VSnS4 (P-3m1), -2% uniaxial strain along [1-100] by LDA -> max. atomic spin moment m$_{s}$ 1.201 Bohr magnetons, E$_{strained}$ − E$_{unstrained}$ 2.875 meV per atom, axial stress under uniaxial loading (tensile positive) -2.649 GPa
trigonal Zn$_{3}$S$_{2}$Se (P3m1, trigonal), ordered P3m1 structure with 33% unlike-atom pairs by HSEsol -> calculated smallest direct gap 2.626 eV
rhombohedral LiBiSbCl (R3m, rhombohedral), at 1 GPa by PBE+D3(BJ) -> harmonic mean of the directional hole effective masses 0.179 m0
hexagonal ordered Si$_{0.5}$Ge$_{0.5}$ (P$\bar{6}$m2, hexagonal), (10$\bar{1}$0) biaxial strain, ε = -0.5% by LDA -> cell volume per atom 20.4 Å³ per atom